DFT results

Within rev-vdW-DF2, MoO2Br2 adsorbed on Mo(321) precovered with 5.4 Si per nm² (1.11 nm² cell) (remark: this method missed its lab check on clean surfaces; it may split as it lands; an adsorbed state may be short-lived) is found to have a shift in adsorption energy vs. the clean surface (positive if weaker) of 2.41 eV.